Calculated properties

Q: What does ωB97M-V//ωB97X-D3(BJ) give for the gas-phase dissociative electron attachment e⁻ + BiF3 → BiF2 + F⁻ (remark: not checked against measurements)?
A: The thermochemical threshold energy at 0 K is 1.04 eV.

Task: estimate the ωB97M-V//ωB97X-D3(BJ) result for the gas-phase reaction e + C2F5CN → CF2CF2CN + F⁺ + 2e (parent molecule: pentafluoropropionitrile).
Answer: thermochemical threshold energy at 0 K 22.78 eV

Q: What does B2GP-PLYP-D3(BJ)//ωB97X-D3(BJ) give for dissociative electron attachment to gas-phase V(SH) giving SH⁻ and V (remark: not checked against measurements; a ground state's spin is unsure)?
A: The thermochemical threshold energy at 0 K is 0.80 eV.

Task: estimate the ωB97M-V//ωB97X-D3(BJ) result for the gas-phase dissociative ionization e⁻ + SiMe2(SiH3) → SiMe2 + SiH3⁺ + 2 e⁻ (remark: not checked against measurements).
Answer: thermochemical threshold energy at 0 K 10.13 eV

Q: What does r2SCAN-D4//ωB97X-D3(BJ) give for the gas-phase dissociative electron attachment e⁻ + MoF4Cl2 → MoF4Cl⁻ + Cl (remark: not checked against measurements)?
A: The thermochemical threshold energy at 0 K is -0.94 eV.

Q: What does PBE0-D3(BJ)//ωB97X-D3(BJ) give for the gas-phase dissociative electron attachment e⁻ + Ru(OMe) → Ru⁻ + OCH3 (remark: not checked against measurements; an atom's spin-orbit lowering may be too small)?
A: The thermochemical threshold energy at 0 K is 1.86 eV.

Q: What does PBE0-D3(BJ)//ωB97X-D3(BJ) give for electron-impact ion-pair formation from gas-phase SiF(NCO) giving Si(NCO)⁺ and F⁻ (remark: not checked against measurements)?
A: The thermochemical threshold energy at 0 K is 9.95 eV.

Task: estimate the B2GP-PLYP-D3(BJ)//ωB97X-D3(BJ) result for the gas-phase dissociative ionization e⁻ + ZrCp(NH2)3 → ZrCp(NH2)2⁺ + NH2 + 2 e⁻ (remark: not checked against measurements).
Answer: thermochemical threshold energy at 0 K 9.62 eV

Task: estimate the ωB97M-V//ωB97X-D3(BJ) result for the gas-phase dissociative electron attachment e⁻ + GeMeF3 → GeF3 + CH3⁻ (remark: not checked against measurements).
Answer: thermochemical threshold energy at 0 K 3.60 eV

Task: estimate the PBE0-D3(BJ)//ωB97X-D3(BJ) result for the gas-phase dissociative electron attachment e⁻ + SnCl2(NHMe2) → SnCl(NHMe2)⁻ (as loosely held pieces) + Cl (remark: not checked against measurements).
Answer: thermochemical threshold energy at 0 K 3.39 eV

Q: What does CCSD(T)//ωB97X-D3(BJ) give for neutral loss of SiH3 on electron ionization of gaseous Al(SiH3)3 (products: Al(SiH3)2⁺ + SiH3 + 2 e⁻) (remark: not checked against measurements)?
A: The thermochemical threshold energy at 0 K is 9.24 eV.

Q: What does r2SCAN-D4//ωB97X-D3(BJ) give for the gas-phase dissociative electron attachment e⁻ + SeMe(SiH3) → SeMe + SiH3⁻ (remark: not checked against measurements)?
A: The thermochemical threshold energy at 0 K is 1.72 eV.

Q: What does ωB97M-V//ωB97X-D3(BJ) give for the gas-phase ion-pair formation e⁻ + Ga(tBu) → Ga⁺ + tBu⁻ + e⁻ (remark: not checked against measurements)?
A: The thermochemical threshold energy at 0 K is 8.18 eV.

Task: estimate the B2GP-PLYP-D3(BJ)//ωB97X-D3(BJ) result for the gas-phase reaction e + Al(GeH3)Cl2 → Al(GeH3)Cl + Cl⁺ + 2e (remark: not checked against measurements).
Answer: thermochemical threshold energy at 0 K 17.80 eV

Task: estimate the PBE0-D3(BJ)//ωB97X-D3(BJ) result for the gas-phase dissociative electron attachment e⁻ + GeCl2(NEt2) → GeCl(NEt2)⁻ + Cl (remark: not checked against measurements).
Answer: thermochemical threshold energy at 0 K 1.53 eV

Q: What does r2SCAN-D4//ωB97X-D3(BJ) give for the gas-phase reaction e + SiH2FCl → SiH2Cl + F⁺ + 2e (remark: not checked against measurements)?
A: The thermochemical threshold energy at 0 K is 23.94 eV.